cubic cobalt silicide CoSi2 (Fm-3m, no. 225), substitutional Fe impurity at the Co site
functional: r2SCAN
Ω_rel (supercell size: 192 sites): 0.7 Å3
distance from the point-defect atom to the closest silicon atom: 2.30 angstrom
QTAIM charge of the Fe defect atom: -0.93 e

gaseous IrMeCl⁻, singlet, rearranged, anion of: chloro(methyl)iridium
functional: B2GP-PLYP-D3(BJ)//ωB97X-D3(BJ)
remark: a ground state's spin is unsure
triplet energy relative to the singlet (without ZPE): 0.41 eV

Ag (Fm-3m), interstitial F, in the lowest form on its migration path
functional: r2SCAN
remark: the same calculation in PBEsol missed its lab check
triply degenerate eigenvalue of the elastic dipole tensor (> 0 for dilatation of the crystal): 11.4 eV

cubic cesium silver gold chloride Cs2AgAuCl6 (Fm-3m, no. 225), crystal structure from r2SCAN
functional: PBEsol
remark: without dispersion, so weakly bound layers or chains may lie too far apart
ρ₀ × λ, isotropic constant electron mean free path: 37.3 ×10⁻¹⁶ Ω m²

elementary step CH3CH2CH2C* + * → CH3CH2CHC* + H* on C54-TiSi2(111) with Si termination
functional: RPBE//rev-vdW-DF2
remark: not checked against measurements
reaction energy at infinite separation of the adsorbed species: 0.25 eV

tetragonal Ti2CN (I41/amd, no. 141), interstitial Co, alloy with an ordered atomic arrangement
functional: PBEsol on r2SCAN geometries
remark: not checked against measurements
solution energy of Co relative to bulk Co: 5.33 eV

clean Si(001)-2×1, strained by −3.0% in its plane, reaction Sb (adatom) + Si (top layer) → Sb (top layer) + Si (adatom) (incorporation of an adatom), simulation box cross-sectional area: 2.22 nm2
functional: r2SCAN+rVV10
Hirshfeld charge of the Sb atom (as an adatom): 0.12 e
Hirshfeld charge of the Sb atom (in the top layer): 0.07 e

amorphous SiO2 with a surface OH concentration of 4.1 per nm², reaction O-SiH3* + H2O → O-SiH2(OH)* + H2 (co-reactant's ligand exchange; following O-H* + SiH3(NiPr2) → O-SiH3* + HNiPr2; the grafted Si is bonded to one O of the surface), slab model with a 1.45 nm² lateral cell
functional: transition-state theory on ωB97M-V//r2SCAN+rVV10 with a CCSD(T) cluster correction
remark: r2SCAN+rVV10 missed its lab check on barriers; one patch of a glass that a learned potential made
lg(r/s⁻¹) per free surface site, gas → TS, 1 Torr, 100 °C: -11.0
lg(r/s⁻¹) per free surface site, gas → TS, 1 Torr, 200 °C: -8.8
lg(r/s⁻¹) per free surface site, gas → TS, 1 Torr, 300 °C: -7.3
lg(r/s⁻¹) per free surface site, gas → TS, 1 Torr, 400 °C: -6.3
log10 of the surface reaction rate constant in s⁻¹, starting from the adsorbed state, at 100 °C: -8.0
log10 of the surface reaction rate constant in s⁻¹, starting from the adsorbed state, at 200 °C: -4.2

wurtzite ZnO (P63mc), Sb on Zn's site, charge +1, atom: Zn with 4 O at 1.95 to 2.08 Å, 3.5 Å from the defect
functional: r2SCAN ΔSCF
remark: such values missed their lab check, which had only other elements
Zn 2p XPS chemical shift relative to the defect-free host: 0.68 eV
initial-state term of ΔEB(Zn 2p) (defective minus perfect crystal): 0.70 eV
screening contribution to the Zn 2p binding-energy shift with respect to the pristine crystal: -0.02 eV

fully strained Al0.25Ga0.75N epilayer on GaN(0001), Ga atom (bonded to 4 N at 1.95 to 1.97 Å; 4.9 Å from the defect's centre; 1.0 Å into the Al0.25Ga0.75N from the interface at the N face (000-1) of GaN) at interstitial H (charge -1; 0.3 Å into the Al0.25Ga0.75N from the interface at the N face (000-1) of GaN) in a stack
functional: PBEsol ΔSCF on HSE06 geometries
remark: atoms' shifts narrowly missed their lab check; one small model of the interface; the alloy is an ordered stand-in
Ga 2p BE shift vs. the same atom without the defect: -0.29 eV
Ga 2p binding-energy shift excluding final-state screening, vs. the same atom with no defect: -0.28 eV
final-state contribution to the Ga 2p core-level shift relative to the same atom without the defect: -0.01 eV

clean ruthenium (0001) surface, reaction RuO4 → RuO3* + O* at a full inhibitor layer of HCOOH (bound by HCOOH → CHO2* + ½ H2; 7.6 per nm²), less one molecule per cell,, 1.57 nm² of surface per supercell
functional: rev-vdW-DF2//r2SCAN+rVV10
remark: not checked against measurements; its electronic state is in doubt; the inhibitors move aside, over an unknown barrier
saddle-point energy relative to the isolated reactants: -1.11 eV
activation barrier relative to the adsorbed state: 1.01 eV
inhibitor-induced shift in transition-state energy (inhibited minus uninhibited surface, each at its best site): 3.43 eV

Ge(110) covered with hydrogen except at the reacting site, band of the antisymmetric Si-H stretch of SiH3 bonded to Ge (2 modes per cell) at the reacting site after the step SiH4(g) → SiH3* + H* (at two bonded surface atoms (bare Ge and bare Ge)), computational cell 1.4 nm² in area
functional: rev-vdW-DF2
remark: not checked against measurements; the product may have lower forms
infrared intensity per cell for polarization perpendicular to the surface: 0.0 km/mol